DFT results

* tetragonal LaCo$_2$Ga$_2$B [P4/mmm, no. 123]: PET-OMat-S (machine-learned potential) atomic volume 15 A^3/atom
* rhombohedral SrAl$_2$Sb$_2$ [R$\bar{3}$m, no. 166]: DFT-PBEsol density of states N(E) averaged over approximately E$_F$ ± 0.2 eV 0.050 states/eV per atom, G$_{VRH}$ 26.48 GPa, Young's modulus (Voigt–Reuss–Hill average) 66.72 GPa, elastic stiffness coefficient c$_{11}$ 91.09 GPa, elastic stiffness coefficient c$_{12}$ 26.81 GPa, elastic stiffness coefficient c$_{13}$ 29.08 GPa
* trigonal YZr$_2$N$_3$ [P$\bar{3}$m1, no. 164]: MACE-MPA-0 (machine-learned potential) incompressibility 212 GPa
* NaRhS2 [R-3m]: PET-OMat-S (machine-learned potential) elastic stiffness coefficient c$_{11}$ 100.1 GPa, elastic stiffness coefficient c$_{12}$ 35.69 GPa, elastic stiffness coefficient c$_{13}$ 35.93 GPa, elastic stiffness coefficient c$_{33}$ 142.1 GPa, elastic stiffness coefficient c$_{44}$ -4.73 GPa
* La2Ni8PtSi [Immm]: MS1 computed energy gap 0.0 eV
* B2 NiAl [Pm-3m], +1% uniaxial strain along [110]: DFT-PBEsol density of states N(E) averaged over approximately E$_F$ ± 0.2 eV 0.418 states/eV per atom, mean Fermi velocity ⟨v$_F$⟩ 6.946 10⁵ m/s, E$_{strain}$ 0.940 meV per atom, uniaxial stress (+ tensile, − compressive) 2.519 GPa
* tetragonal Na$_2$SrSbF [P4/mmm, no. 123]: MS2 atomic volume 23 A^3/atom
* monoclinic Ni$_6$Au$_3$Zn$_2$Cu [C2/m, no. 12]: HISS (remark: doubtful: the cell isn't fully relaxed) magnetic moment per atom 0.5 μB/atom
* tetragonal CdAl$_2$Te$_4$ [I422, no. 97]: PET-OMAD-S (machine-learned potential) lowest zone-center optical phonon frequency (negative if imaginary) -48.37 1/cm
* RbLiHgF6 [P312]: DFT (r2SCAN) lowest zone-center optical phonon frequency (negative if imaginary) -158.3 1/cm
* C15 TaCr$_2$, uniaxial strain ε = +2% along [111]: DFT (r2SCAN) (remark: without LO-TO splitting) highest phonon wavenumber at q = 0 (without LO–TO splitting) 411 1/cm
* hexagonal Ru$_5$Al [P$\bar{6}$m2, no. 187]: DFT-PBEsol ρλ figure of merit for c-axis transport 22.73 10⁻¹⁶ Ω m²
* orthorhombic MoC [Cmcm, no. 63], pressurized to 4 GPa: DFT (LDA) density of states N(E) averaged over approximately E$_F$ ± 0.2 eV 0.468 states/eV per atom, mean Fermi velocity ⟨v$_F$⟩ 6.033 10⁵ m/s
* tetragonal Ag$_3$AsS$_4$ [I$\bar{4}$2m, no. 121]: hybrid DFT (HSE06) computed energy gap 1.6 eV
* L12-ordered CrPt$_3$, (110) plane strained biaxially by +2.25%: DFT-PBEsol magnetic moment per atom 0.7 μB/atom [experimental value: unstrained CrPt3 (Cu3Au type, Pm-3m): saturation moment per atom = 0.545 μB (0 K, ordered state)]
* rhombohedral GaAl$_3$N$_4$ [R$\bar{3}$m, no. 166], (0001) plane strained biaxially by -3%: DFT (r2SCAN) E$_{strain}$ 38.20 meV per atom, mean biaxial stress (tension positive) -25.01 GPa
* tetragonal Co$_3$SiAl$_2$ [P4/mmm, no. 123]: DFT (r2SCAN) density ρ 6.494 g/cm^3, average distance from each atom to its closest neighbor 2.399 Å, length of lattice vector a 2.795 Å, c lattice constant 8.476 Å, avg. NN distance at the Si site (8 neighbors) 2.364 Å
* Cu3Au-type TiIr$_3$, pressurized to 5 GPa: OFR2 density of states N(E) averaged over approximately E$_F$ ± 0.2 eV 0.667 states/eV per atom, mean Fermi velocity ⟨v$_F$⟩ 4.861 10⁵ m/s
* tetragonal MgZn$_4$O$_5$ [I$\bar{4}$m2, no. 119]: PET-MAD-S 1.6 (machine-learned potential) atomic volume 12 A^3/atom
* tetragonal Li$_2$LaAlO$_4$ [I$\bar{4}$2m, no. 121]: DFT (r2SCAN) atomic volume 11 A^3/atom
* monoclinic HfZrZnN [C2/m, no. 12]: hybrid DFT (HSE06) density of states N(E) averaged over approximately E$_F$ ± 0.4 eV 0.326 states/eV per atom, energy of mixing ΔE$_{mix}$ (reference states: Hf$_2$ZnN and Zr$_2$ZnN, both in space group R$\bar{3}$m) -5.402 meV per atom
* orthorhombic Li$_2$GeSSe$_2$ [Imm2, no. 44]: DFT (r2SCAN) density ρ 3.438 g/cm^3, average distance from each atom to its closest neighbor 2.371 Å, length of lattice vector a 3.803 Å, b 11.99 Å, c lattice constant 5.856 Å, avg. NN distance at the Li site (4 neighbors) 2.499 Å
* tetragonal MgIn$_3$ [I4/mmm, no. 139], at the lattice parameters of TiIn$_3$: HISS density of states N(E) averaged over approximately E$_F$ ± 0.2 eV 0.306 states/eV per atom, mean Fermi velocity ⟨v$_F$⟩ 15.07 10⁵ m/s
* cubic Ti$_2$TaSn [Fm$\bar{3}$m, no. 225]: rev-vdW-DF2 density of states N(E) averaged over approximately E$_F$ ± 0.2 eV 0.812 states/eV per atom, mean Fermi velocity ⟨v$_F$⟩ 3.089 10⁵ m/s